Relaxed structures from a DFT study of N on O's site near the interface of SiO2 on the polar faces of Al0.25Ga0.75N

They can include metastable forms and reference structures, such as a clean host or a free molecule. Learned potentials proposed many of the starting structures, and made any amorphous part.

A periodic cell (Al20Ga59H6N76O72Si33, charge +2, net moment 1 μB), relaxed in r2SCAN:
266
Lattice="11.4786 0 0 -0.4415 11.4701 0 0.8757 -0.6175 24.9292" pbc="T T T"
N 8.415 7.041 0.425
N 5.368 7.953 0.484
N 4.493 10.998 0.574
N 9.344 4.064 0.695
N 6.161 4.874 0.707
N 3.194 5.73 0.704
N 1.803 0.243 0.765
N 10.314 1.04 0.839
N 0.977 3.304 0.791
N 0.078 6.354 0.754
N 2.143 8.737 0.775
N 10.666 9.492 0.836
N 7.666 10.269 0.815
N 7.143 1.86 0.857
N 4.05 2.631 0.951
Ga 3.624 0.784 1.342
Ga 7.968 5.312 1.331
Al 4.933 6.183 1.307
Ga 10.217 7.631 1.252
Ga 7.18 8.44 1.275
Ga 4.007 9.238 1.266
Ga 6.675 0.042 1.36
Al 0.544 1.549 1.386
Ga 8.954 2.286 1.399
Ga 2.72 3.936 1.405
Ga 11.104 4.602 1.376
Ga 1.799 6.92 1.448
Al 9.386 10.78 1.399
Ga 5.827 3.126 1.483
Al 0.923 9.994 1.451
N 4.943 6.192 3.218
N 10.2 7.663 3.217
N 7.095 8.42 3.212
N 4.049 9.168 3.229
N 6.69 0.041 3.288
N 3.643 0.798 3.284
N 0.569 1.581 3.256
N 8.916 2.336 3.323
N 2.746 3.956 3.332
N 11.107 4.623 3.294
N 7.971 5.383 3.255
N 1.007 9.945 3.3
N 9.366 10.74 3.27
N 5.844 3.169 3.384
N 1.89 6.944 3.358
Ga 1.871 0.294 3.93
Ga 10.27 1.061 3.923
Ga 4.057 2.61 3.945
Ga 0.977 3.368 3.945
Ga 9.334 4.132 3.944
Al 6.242 4.935 3.924
Al 3.211 5.692 3.935
Ga 0.074 6.415 3.934
Ga 8.446 7.17 3.911
Al 5.367 7.938 3.88
Al 2.314 8.711 3.933
Ga 10.679 9.449 3.908
Ga 7.588 10.227 3.908
Ga 4.502 10.974 3.942
Ga 7.144 1.83 3.965
N 1.881 0.306 5.848
N 10.269 1.069 5.845
N 6.267 4.937 5.807
N 3.193 5.709 5.819
N 8.464 7.204 5.844
N 5.362 7.985 5.777
N 2.355 8.698 5.832
N 10.707 9.469 5.829
N 7.138 1.8 5.888
N 4.063 2.607 5.872
N 0.946 3.399 5.866
N 9.389 4.168 5.869
N 0.124 6.406 5.876
N 7.565 10.268 5.853
N 4.541 10.967 5.887
Al 1.881 6.937 6.441
Al 6.714 0.05 6.487
Ga 3.649 0.806 6.499
Ga 0.557 1.587 6.492
Ga 8.929 2.352 6.465
Ga 5.846 3.15 6.496
Ga 2.733 3.916 6.473
Al 11.131 4.648 6.471
Ga 8.026 5.42 6.526
Ga 4.963 6.207 6.532
Ga 10.241 7.702 6.488
Ga 7.122 8.469 6.511
Al 4.091 9.213 6.476
Ga 0.999 9.986 6.476
Ga 9.371 10.744 6.464
N 11.145 4.632 8.344
N 1.896 6.924 8.33
N 6.723 0.077 8.373
N 3.633 0.854 8.444
N 0.604 1.548 8.418
N 8.939 2.356 8.373
N 5.827 3.198 8.439
N 2.776 3.886 8.399
N 10.234 7.74 8.416
N 4.136 9.198 8.379
N 1.025 10.051 8.425
N 9.396 10.74 8.386
N 8.001 5.413 8.465
N 5.022 6.216 8.511
N 7.093 8.454 8.461
Ga 2.338 8.718 8.948
Al 1.906 0.329 9.037
Ga 10.265 1.073 8.989
Ga 7.172 1.88 9.032
Al 4.083 2.648 8.957
Ga 0.997 3.362 9.049
Ga 9.38 4.136 9.038
Ga 0.083 6.434 8.95
Ga 7.62 10.255 9.017
Ga 4.531 11.007 9.034
Al 6.293 4.922 9.144
Ga 3.235 5.653 9.062
Ga 8.474 7.212 9.116
Ga 10.733 9.508 9.091
Al 5.387 7.983 9.17
N 4.066 2.694 10.795
N 10.275 1.1 10.885
N 9.41 4.086 10.949
N 11.599 6.472 10.857
N 2.328 8.652 10.887
N 7.666 10.277 10.925
N 1.943 0.351 10.968
N 7.237 1.899 10.967
N 0.975 3.29 10.984
N 8.504 7.233 11.045
N 4.509 11 11.026
N 6.311 4.917 11.088
N 3.18 5.692 11.051
N 5.32 8.069 11.147
N 10.794 9.56 11.078
Al 1.837 6.916 11.24
Ga 3.737 0.952 11.417
Ga 6.771 0.107 11.531
Al 0.529 1.525 11.548
Ga 11.182 4.656 11.525
Al 8.999 2.348 11.571
Ga 5.814 3.081 11.595
Ga 1.142 10.024 11.589
Ga 9.409 10.816 11.557
Ga 2.727 3.856 11.686
Ga 8.151 5.402 11.688
Ga 10.297 7.721 11.745
Ga 7.196 8.529 11.701
Al 3.914 9.313 11.68
Ga 4.976 6.201 11.794
O 5.172 2.141 13.092
O 2.665 9.784 13.118
O 11.744 0.961 13.172
H 2.771 3.691 13.2
O 11.489 5.19 13.235
O 6.99 -0.052 13.293
O 9.323 2.134 13.26
H 10.535 7.858 13.251
O 8.797 5.384 13.375
O 7.562 8.92 13.457
O 5.128 6.059 13.608
O 9.142 11.041 13.723
Si 10.335 1.102 13.961
Si 7.562 10.42 14.029
Si 10.19 5.31 14.174
O 3.546 7.85 14.563
Si 5.34 2.475 14.67
Si 3.126 9.393 14.68
O 6.51 3.621 14.773
O 4.428 10.318 14.826
Si 4.278 6.441 14.921
O 3.045 5.387 15.109
O 10.23 4.033 15.154
O 10.265 6.591 15.203
O 3.894 2.906 15.265
O 10.705 1.505 15.484
O 5.831 1.222 15.552
O 1.255 3.296 15.561
O 7.01 10.537 15.555
Si 5.933 -0.363 15.757
Si 2.742 3.927 15.753
Si 11.178 3.014 15.939
O 7.896 5.71 15.944
O 2.095 9.535 15.922
Si 7.258 4.196 16.087
O 5.15 6.62 16.318
Si 9.115 6.764 16.306
O 8.84 8.373 16.512
O 8.268 3.103 16.719
O 11.159 9.698 16.749
O 6.072 4.353 17.199
O 4.997 10.781 17.25
O 2.852 4.15 17.329
Si 1.193 9.409 17.269
Si 9.676 9.465 17.379
O 10.779 3.187 17.516
O 8.842 10.84 17.608
Si 5.699 5.852 17.672
O 9.603 6.311 17.79
Si 9.23 3.081 18.027
O 1.279 7.974 18.074
O 1.695 10.512 18.373
O 7.023 6.38 18.52
Si 3.197 4.766 18.744
O 4.476 5.767 18.727
Si 5.595 -0.297 18.784
O 9.087 1.71 18.844
Si 8.706 0.164 18.912
Si 8.536 5.86 18.921
O 10.01 8.98 18.902
O 8.71 4.252 19.038
O 7.124 0.031 19.107
O 4.674 0.983 19.161
O 1.949 5.644 19.281
Si 1.527 7.18 19.481
O 4.741 9.781 19.546
O 3.496 3.471 19.639
Si 1.952 -0.414 19.897
O 2.217 1.177 19.985
Si 3.663 1.932 20.011
O 9.387 -0.478 20.248
O 2.787 7.926 20.236
Si 10.108 9.886 20.247
O 9.01 6.492 20.338
O 11.526 10.64 20.42
O 11.693 7.098 20.463
Si 3.688 9.207 20.587
O 2.632 10.39 20.911
Si 10.218 7.217 21.122
O 9.899 8.772 21.392
O 4.278 2.093 21.497
O 4.768 8.374 21.728
O 5.697 -0.113 22.053
Si 5.117 1.293 22.564
O 10.118 6.571 22.654
N 5.579 8.63 22.728
O 5.287 4.748 23.163
O 7.406 6.14 23.223
O 1.466 0.174 23.275
O 10.233 1.872 23.346
O 6.253 2.178 23.339
O 11.412 4.293 23.28
O 2.605 4.648 23.353
O 8.857 4.272 23.459
O 1.37 7.412 23.453
O 7.963 8.434 23.514
O 2.904 9.596 23.505
O 10.035 10.235 23.545
Ga 5.735 10.451 23.536
O 7.921 -0.485 23.63
Si 9.006 5.977 23.636
O 3.928 6.928 23.592
O 4.01 0.733 23.693
Ga 6.772 3.904 23.738
Ga 1.092 5.597 23.727
Si 6.63 7.506 23.686
Ga 11.223 0.403 23.8
Si 3.969 5.288 23.847
Si 2.815 -0.347 23.927
Si 10.26 3.378 23.851
Si 2.761 8.021 23.965
Si 8.559 9.874 23.989
H 1.904 2.769 24.699
H 11.535 8.906 24.739
H 7.979 1.204 24.762
H 4.998 2.036 24.869

A periodic cell (Al20Ga59H6N76O72Si33, charge +2, net moment 1 μB), relaxed in r2SCAN:
266
Lattice="11.4786 0 0 -0.4415 11.4701 0 0.8757 -0.6175 24.9292" pbc="T T T"
N 5.216 7.891 0.424
N 8.359 7.186 0.498
N 4.399 11.005 0.509
N 9.233 4.102 0.631
N 6.088 4.926 0.703
N 3.071 5.75 0.711
N -0.036 6.383 0.717
N 1.722 0.298 0.763
N 7.048 1.867 0.771
N 0.879 3.333 0.776
N 2.03 8.778 0.787
N 10.595 9.539 0.844
N 7.567 10.283 0.782
N 10.238 1.074 0.863
N 3.97 2.664 0.95
Ga 3.915 9.245 1.226
Ga 6.587 0.054 1.294
Ga 3.555 0.814 1.318
Ga 8.859 2.331 1.346
Ga 10.978 4.623 1.326
Ga 7.903 5.38 1.251
Al 4.834 6.17 1.342
Ga 10.14 7.688 1.28
Ga 7.022 8.476 1.256
Al 0.455 1.588 1.398
Ga 5.76 3.163 1.438
Ga 2.612 3.938 1.403
Al 9.29 10.812 1.381
Ga 1.658 6.953 1.453
Al 0.834 10.054 1.46
N 6.596 0.068 3.232
N 7.887 5.419 3.207
N 4.843 6.203 3.227
N 10.121 7.696 3.227
N 6.976 8.448 3.192
N 3.958 9.186 3.197
N 3.561 0.821 3.263
N 0.487 1.611 3.262
N 8.818 2.366 3.281
N 5.765 3.191 3.347
N 2.655 3.977 3.322
N 11.015 4.648 3.259
N 0.919 9.981 3.302
N 9.267 10.762 3.254
N 1.794 6.965 3.35
Ga 1.793 0.327 3.924
Ga 10.169 1.092 3.886
Ga 7.055 1.85 3.93
Ga 3.982 2.635 3.919
Ga 0.882 3.402 3.932
Ga 9.238 4.163 3.904
Al 6.17 4.952 3.898
Al 3.115 5.708 3.932
Ga -0.022 6.429 3.926
Ga 8.346 7.196 3.875
Al 5.267 7.957 3.873
Al 2.225 8.735 3.914
Ga 10.587 9.483 3.898
Ga 7.484 10.252 3.873
Ga 4.418 10.994 3.911
N 1.801 0.326 5.843
N 10.175 1.095 5.811
N 9.304 4.188 5.837
N 6.185 4.949 5.785
N 3.106 5.721 5.812
N 8.369 7.221 5.81
N 5.27 7.995 5.765
N 2.269 8.712 5.813
N 10.615 9.49 5.816
N 7.467 10.286 5.819
N 7.049 1.814 5.857
N 3.982 2.627 5.851
N 0.865 3.425 5.854
N 0.039 6.421 5.864
N 4.455 10.98 5.861
Ga 8.837 2.376 6.437
Al 1.798 6.949 6.428
Ga 0.912 9.997 6.447
Ga 9.269 10.772 6.419
Al 6.625 0.068 6.464
Ga 3.576 0.828 6.477
Ga 0.462 1.613 6.455
Ga 5.764 3.164 6.482
Ga 2.655 3.929 6.469
Al 11.042 4.664 6.456
Ga 7.943 5.436 6.502
Ga 4.879 6.214 6.521
Ga 10.145 7.711 6.451
Ga 7.035 8.485 6.483
Al 4.004 9.226 6.457
N 8.849 2.375 8.347
N 11.065 4.644 8.328
N 1.822 6.93 8.316
N 9.288 10.767 8.337
N 6.633 0.091 8.351
N 3.56 0.867 8.429
N 0.51 1.571 8.379
N 5.749 3.205 8.429
N 2.709 3.896 8.402
N 7.924 5.42 8.442
N 10.138 7.735 8.374
N 7.015 8.464 8.431
N 4.051 9.2 8.361
N 0.929 10.049 8.402
N 4.944 6.214 8.501
Al 1.813 0.346 8.946
Ga 11.484 6.451 8.927
Ga 2.259 8.715 8.931
Ga 10.171 1.09 8.951
Ga 7.093 1.889 9.03
Al 4.017 2.661 8.969
Ga 0.922 3.379 9.025
Ga 9.3 4.148 9.027
Ga 10.598 9.509 9.001
Ga 7.525 10.267 8.992
Ga 4.455 10.999 9.018
Al 6.226 4.924 9.138
Ga 3.158 5.668 9.079
Ga 8.386 7.214 9.099
Al 5.317 7.981 9.145
N 10.194 1.11 10.845
N 4.015 2.668 10.827
N 11.521 6.492 10.824
N 1.837 0.344 10.87
N 9.352 4.091 10.941
N 2.228 8.672 10.888
N 7.568 10.287 10.897
N 7.174 1.899 10.964
N 0.921 3.298 10.958
N 8.423 7.231 11.031
N 10.627 9.553 10.975
N 4.426 10.971 11.019
N 6.272 4.908 11.074
N 3.114 5.706 11.084
N 5.27 8.051 11.095
Ga 3.625 0.9 11.296
Al 1.746 6.921 11.306
Ga 0.945 10.018 11.299
Ga 6.684 0.111 11.529
Al 0.452 1.536 11.478
Ga 11.129 4.672 11.495
Ga 9.303 10.839 11.527
Al 8.94 2.354 11.57
Ga 5.77 3.088 11.635
Ga 2.665 3.852 11.711
Ga 8.112 5.41 11.716
Ga 10.205 7.721 11.717
Ga 7.123 8.536 11.685
Al 3.879 9.245 11.704
Ga 4.954 6.201 11.784
O 11.738 0.924 13.083
O 9.349 2.162 13.249
O 5.258 2.329 13.226
H 2.733 3.64 13.219
O 11.61 5.246 13.166
H 10.507 7.917 13.207
O 6.956 -0.018 13.287
O 8.939 5.45 13.345
O 3.034 9.301 13.262
O 7.534 8.961 13.423
O 5.349 6.137 13.566
O 9.122 11.073 13.685
Si 10.369 1.115 13.926
Si 7.539 10.455 14.012
Si 10.332 5.34 14.149
Si 5.496 2.593 14.795
Si 3.44 9.287 14.841
O 6.73 3.666 14.897
O 3.264 5.522 14.975
Si 4.648 6.418 14.995
O 4.346 10.606 14.987
O 10.413 4.03 15.088
O 4.308 7.981 15.102
O 10.452 6.585 15.21
O 10.878 1.526 15.409
O 4.11 3.102 15.479
O 1.461 3.376 15.492
O 7.045 10.575 15.551
O 5.977 1.33 15.682
Si 2.889 4.128 15.74
Si 6.004 -0.263 15.856
Si 11.391 3.027 15.864
O 2.245 9.243 15.95
O 8.197 5.57 16.069
Si 7.553 4.063 16.22
O 5.539 6.229 16.362
Si 9.358 6.685 16.38
O 8.991 8.272 16.582
O 8.593 2.939 16.736
O 11.362 9.483 16.867
O 2.817 4.62 17.267
Si 1.417 9.209 17.332
O 5.203 10.778 17.364
O 11.082 3.157 17.463
O 6.478 4.128 17.452
Si 9.856 9.333 17.455
O 9.061 10.736 17.654
Si 6.042 5.644 17.8
O 9.919 6.264 17.849
Si 9.566 2.978 18.04
O 1.555 7.848 18.27
O 1.959 10.382 18.337
O 7.34 6.256 18.63
Si 3.412 4.778 18.725
O 4.778 5.657 18.808
Si 5.859 -0.338 18.897
O 9.476 1.61 18.869
Si 8.972 0.099 18.959
O 9.065 4.155 19.048
Si 8.873 5.761 18.984
O 10.13 8.838 18.986
O 7.385 0.054 19.159
O 3.703 3.297 19.242
O 4.906 0.894 19.316
O 2.31 5.581 19.59
Si 1.839 7.11 19.695
O 5.05 9.73 19.687
Si 2.151 -0.492 19.821
O 2.335 1.106 19.808
Si 3.766 1.867 19.913
Si 10.315 9.787 20.287
O 9.166 10.904 20.307
O 9.337 6.378 20.411
O 11.747 10.521 20.353
O 3.093 7.891 20.46
O 0.513 7.003 20.655
Si 3.934 9.239 20.716
O 2.839 10.415 20.888
Si 10.487 7.146 21.224
O 4.11 2.197 21.461
O 10.19 8.707 21.471
O 5.776 0.177 22.099
O 5.821 7.859 22.269
N 5.026 8.958 22.257
Si 4.986 1.477 22.57
O 10.281 6.534 22.785
O 1.422 0.269 23.24
O 8.703 3.93 23.247
O 10.166 1.798 23.344
O 11.403 4.151 23.259
O 2.555 4.755 23.27
O 5.364 5.289 23.339
O 7.511 6.101 23.297
O 5.904 2.552 23.363
O 1.323 7.409 23.446
O 7.407 10.698 23.45
O 8.406 8.268 23.467
O 2.764 9.661 23.51
Ga 5.616 10.473 23.451
Si 6.051 6.841 23.606
O 3.892 7.068 23.633
O 10.062 10.267 23.607
O 3.937 0.787 23.678
Si 10.112 3.344 23.743
Ga 6.962 4.011 23.702
Ga 0.911 5.594 23.673
Si 8.967 6.777 23.699
Ga 11.203 0.44 23.821
Si 2.733 -0.269 23.93
Si 3.816 5.406 23.917
Si 8.595 9.789 23.948
Si 2.639 8.11 23.989
H 7.928 1.252 24.677
H 1.786 2.768 24.682
H 11.46 8.961 24.748
H 4.932 2.123 24.869

A periodic cell (Al20Ga59H6N76O72Si33, charge +1), relaxed in r2SCAN:
266
Lattice="11.4786 0 0 -0.4415 11.4701 0 0.8757 -0.6175 24.9292" pbc="T T T"
N 8.373 7.178 0.441
N 2.253 8.79 0.523
N 9.338 4.14 0.645
N 5.322 7.936 0.582
N 4.552 11.013 0.561
N 6.173 4.869 0.723
N 3.219 5.66 0.721
N 0.089 6.417 0.669
N 1.81 0.345 0.805
N 7.162 1.874 0.841
N 0.967 3.348 0.818
N 10.694 9.529 0.807
N 7.706 10.292 0.809
N 10.306 1.096 0.879
N 4.062 2.65 0.935
Ga 7.965 5.384 1.233
Ga 10.216 7.681 1.201
Ga 6.728 0.063 1.345
Ga 3.657 0.809 1.296
Ga 11.091 4.663 1.317
Ga 1.843 6.971 1.292
Ga 7.134 8.494 1.29
Ga 4.027 9.271 1.262
Al 0.98 10.023 1.307
Al 0.531 1.606 1.414
Ga 8.957 2.368 1.373
Ga 2.712 3.917 1.436
Al 4.945 6.139 1.353
Al 9.417 10.822 1.399
Ga 5.841 3.137 1.484
N 7.978 5.427 3.212
N 4.95 6.204 3.246
N 10.212 7.695 3.177
N 7.089 8.46 3.227
N 4.055 9.199 3.222
N 1.041 9.955 3.2
N 6.713 0.065 3.279
N 3.667 0.82 3.26
N 0.573 1.611 3.28
N 8.922 2.381 3.313
N 11.116 4.663 3.257
N 1.913 6.981 3.254
N 9.383 10.767 3.271
N 5.852 3.183 3.389
N 2.752 3.965 3.354
Ga 1.89 0.304 3.876
Ga 10.27 1.097 3.906
Ga 4.069 2.623 3.939
Ga 0.971 3.402 3.933
Ga 9.338 4.185 3.905
Al 6.265 4.954 3.904
Al 3.208 5.718 3.904
Ga 0.099 6.453 3.868
Ga 8.456 7.199 3.874
Al 5.37 7.961 3.874
Al 2.323 8.731 3.886
Ga 10.716 9.476 3.852
Ga 7.604 10.252 3.902
Ga 4.519 11.002 3.922
Ga 7.16 1.855 3.952
N 1.894 0.319 5.813
N 10.273 1.093 5.836
N 9.397 4.196 5.847
N 6.279 4.955 5.797
N 3.191 5.735 5.799
N 0.14 6.432 5.833
N 8.475 7.229 5.822
N 5.368 8.005 5.774
N 2.361 8.717 5.8
N 10.727 9.493 5.792
N 7.148 1.819 5.881
N 4.071 2.626 5.871
N 0.949 3.423 5.86
N 7.576 10.29 5.851
N 4.554 10.988 5.876
Ga 8.938 2.38 6.444
Al 11.138 4.677 6.442
Al 1.886 6.962 6.417
Ga 10.256 7.724 6.448
Ga 1.011 10.007 6.448
Ga 9.385 10.763 6.435
Al 6.724 0.07 6.476
Ga 3.656 0.822 6.479
Ga 0.568 1.603 6.461
Ga 5.856 3.168 6.481
Ga 2.739 3.937 6.45
Ga 8.036 5.445 6.503
Ga 4.968 6.224 6.507
Ga 7.132 8.488 6.492
Al 4.096 9.234 6.455
N 11.151 4.654 8.322
N 1.901 6.946 8.314
N 6.729 0.093 8.368
N 3.641 0.87 8.429
N 0.614 1.562 8.398
N 8.944 2.372 8.36
N 5.834 3.211 8.431
N 2.784 3.903 8.384
N 10.241 7.756 8.388
N 4.141 9.215 8.366
N 1.033 10.071 8.409
N 9.403 10.755 8.367
N 8.005 5.43 8.451
N 5.028 6.229 8.497
N 7.1 8.468 8.45
Al 4.09 2.662 8.945
Ga 0.089 6.452 8.93
Ga 2.347 8.738 8.931
Al 1.919 0.35 9.024
Ga 10.274 1.089 8.965
Ga 7.178 1.895 9.023
Ga 1.002 3.378 9.023
Ga 9.386 4.153 9.011
Ga 3.241 5.669 9.041
Ga 7.627 10.269 9
Ga 4.535 11.025 9.026
Al 6.296 4.933 9.13
Ga 8.482 7.226 9.096
Ga 10.738 9.522 9.061
Al 5.392 7.995 9.154
N 4.072 2.707 10.788
N 0.128 6.484 10.844
N 10.28 1.11 10.866
N 9.416 4.094 10.923
N 2.334 8.672 10.878
N 7.67 10.284 10.913
N 1.958 0.37 10.966
N 7.239 1.906 10.968
N 0.979 3.3 10.963
N 3.182 5.706 11.033
N 8.51 7.237 11.033
N 4.516 11.011 11.017
N 6.311 4.915 11.081
N 5.324 8.073 11.142
N 10.793 9.569 11.055
Al 1.845 6.933 11.219
Ga 6.777 0.109 11.528
Ga 3.762 0.97 11.455
Al 0.532 1.537 11.535
Ga 11.184 4.664 11.5
Ga 1.138 10.041 11.543
Ga 9.41 10.827 11.537
Al 9.004 2.359 11.553
Ga 5.81 3.075 11.602
Ga 2.729 3.87 11.667
Ga 8.152 5.403 11.665
Ga 10.303 7.73 11.727
Ga 7.201 8.536 11.69
Al 3.923 9.326 11.684
Ga 4.977 6.202 11.785
O 5.123 2.056 13.083
O 2.735 9.775 13.136
O 11.736 0.967 13.158
O 9.321 2.138 13.243
H 2.773 3.716 13.184
O 11.461 5.163 13.222
H 10.534 7.86 13.235
O 6.975 -0.058 13.295
O 8.767 5.322 13.362
O 7.551 8.921 13.453
O 5.104 5.996 13.6
O 9.128 11.043 13.709
Si 10.325 1.098 13.945
Si 7.548 10.419 14.034
Si 10.163 5.271 14.162
O 3.461 7.74 14.528
Si 5.296 2.348 14.684
Si 3.135 9.304 14.691
O 6.482 3.485 14.778
Si 4.255 6.375 14.917
O 4.489 10.125 14.924
O 10.225 4.016 15.17
O 3.059 5.297 15.167
O 10.219 6.571 15.166
O 3.853 2.806 15.266
O 10.681 1.481 15.475
O 5.725 1.087 15.595
O 1.235 3.253 15.605
O 7.028 10.522 15.574
Si 2.737 3.842 15.806
O 7.867 5.65 15.908
O 2.091 9.465 15.92
Si 5.485 10.982 15.864
Si 11.152 2.981 15.96
Si 7.228 4.134 16.067
O 5.146 6.607 16.294
Si 9.083 6.714 16.287
O 8.821 8.322 16.53
O 8.241 3.061 16.723
O 11.162 9.617 16.752
O 6.035 4.321 17.162
Si 1.202 9.346 17.281
O 2.865 4.032 17.385
Si 9.678 9.409 17.39
O 5.035 10.606 17.366
O 10.74 3.129 17.534
Si 5.696 5.828 17.643
O 8.857 10.793 17.625
O 9.593 6.23 17.75
Si 9.189 3.033 18.044
O 1.309 7.923 18.103
O 1.7 10.488 18.345
O 7.026 6.347 18.478
O 4.486 5.738 18.704
O 9.017 1.659 18.846
Si 3.242 4.696 18.779
Si 5.605 -0.468 18.92
Si 8.702 0.096 18.939
Si 8.532 5.827 18.907
O 10.022 8.935 18.911
O 8.682 4.216 19.046
O 7.139 -0.111 19.17
O 4.707 0.857 19.205
O 2.003 5.588 19.314
Si 1.56 7.125 19.519
O 3.634 3.423 19.679
O 4.755 9.661 19.789
Si 1.957 -0.402 19.857
O 2.257 1.186 19.937
Si 3.738 1.867 20.044
Si 10.14 9.867 20.242
O 9.002 6.518 20.289
O 2.76 7.905 20.308
O 8.96 10.948 20.268
O 11.691 6.992 20.446
O 11.514 10.696 20.357
Si 3.617 9.182 20.826
O 2.557 10.404 20.926
Si 10.229 7.178 21.107
O 10.012 8.755 21.392
O 4.361 1.977 21.528
O 5.799 -0.226 22.025
N 4.101 8.785 22.533
Si 5.218 1.16 22.581
O 10.047 6.543 22.629
O 5.55 8.578 22.917
O 5.297 4.125 23.24
O 11.395 4.296 23.22
O 1.741 7.21 23.194
O 7.245 6.238 23.274
O 1.485 0.742 23.417
O 6.412 1.885 23.416
O 10.152 1.902 23.351
O 8.715 4.113 23.354
O 2.668 4.514 23.374
O 4.524 6.495 23.521
O 8.362 8.315 23.511
Ga 5.86 10.42 23.545
O 7.613 10.829 23.519
Ga 1.166 5.522 23.65
Si 8.809 6.742 23.643
O 2.009 9.74 23.588
O 10.208 10.297 23.591
O 4.09 0.57 23.681
Ga 6.972 3.667 23.724
Si 2.805 8.297 23.671
Ga 11.212 0.543 23.832
Si 10.151 3.454 23.756
Si 5.978 7.141 23.771
Si 4.105 4.94 23.863
Si 2.672 -0.162 23.963
Si 8.739 9.816 23.972
H 7.985 1.237 24.746
H 1.898 2.75 24.723
H 11.545 9.008 24.715
H 5.027 2.084 24.852
